Simulation summary

Ir1 K2 O4 (C2/m) was studied in r2SCAN meta-GGA, where its ΔH$_f$ equals -1.3 eV/atom.

Within HSE06 hybrid DFT, Bi1 O6 Pb2 Sc1 (R$\bar{3}$) is found to have an average electron effective mass of 0.54 m_e.

the (1 1 0) Al1 Ir1 Ta1 Tc1 surface (F$\bar{4}$3m) (10.9 Å thick film) was studied in r2SCAN meta-GGA, where its N(E) within ~0.2 eV of E$_F$ equals 0.434 states/eV per atom.

O substituting for N in Zr3SnN (Cmcm) (1 in 6) was studied in DFT (PBEsol), where its substitutional energy equals -1.3 eV.

The (010) surface of LiLa2SbO6 (P21/c) (11.5 Å film) was studied in HSE06 hybrid DFT, where its surface formation energy equals 1.1 J/m².

Within DFT (PBEsol), the (0 0 1) Be1 F3 Rb1 surface (P2$_1$2$_1$2$_1$) (12.5 Å thick film) is found to have a surface formation energy of 0.1 J/m².

The neutral point defect V$_\text{Sr}$ in Pt4 Sr3 Zn4 (I$\bar{4}$2m) (33-atom supercell) was studied in DFT (PBEsol), where its N(E) within ~0.4 eV of E$_F$ equals 0.359 states/eV per atom.

Within MGGAC, cobalt monogermanide (Pnma) is found to have a N(E) within ~0.2 eV of E$_F$ of 0.714 states/eV per atom.

Within r2SCAN meta-GGA, MgAu5Al (P4/mmm) is found to have a unit-cell parameter a of 4.217 angstrom and a c lattice constant of 7.001 angstrom.

Within r2SCAN meta-GGA, the point defect W$_\text{V}$ in Hf2 N3 V1 (P$\bar{3}$m1) (site fraction 1/4) (remark: doubtful) is found to have a substitutional energy of 2.3 eV.

Within HSE06 hybrid DFT, the (1 0 0) Ge1 La3 N1 surface (P4/mbm) (7.0 Å thick film) (remark: doubtful: it includes the strain energy of another functional's geometry) is found to have a surface formation energy of 0.7 J/m².

Within DFT (PBEsol), the point defect Zr$_\text{Ta}$ in B6 Nb1 Ta2 (P$\bar{3}$1m) (site fraction 1/6) is found to have a substitutional energy of -1.1 eV.

the (1 0 0) Al1 Mg1 Pt2 surface (I4/mmm) (4.1 Å thick film) was studied in PET-OMat-S (machine-learned potential), where its surface formation energy equals 1.2 J/m².

the (1 0 0) Cu2 Mn1 S4 Si1 surface (I$\bar{4}$2m) (7.9 Å thick film) was studied in r2SCAN meta-GGA, where its IP equals 5.7 eV.

Within optB86b-vdW, a (001) film of Pb3S2Br2 (about 8 Å thick (on the ordered crystal's own axes), with I for the outermost Br) is found to have an EA of 3.8 eV.

Within rVV10, Mo1 Nb1 Ta2 Te8 (Imm2) is found to have a N(E) within ~0.4 eV of E$_F$ of 0.690 states/eV per atom.